* CdAu2GeS4 (space group Pna21), (100) surface: r2SCAN surface energy 0.21 J/m²
* Cu3PTe4 (space group #31): HSE06 calculated least direct gap 0.38 eV
* NaCu3S3 (space group #166), no spin: r2SCAN volume 19.5 Å³ per atom
* Sc2CoIn (space group #225): r2SCAN shear modulus 47 GPa, Young's modulus 120 GPa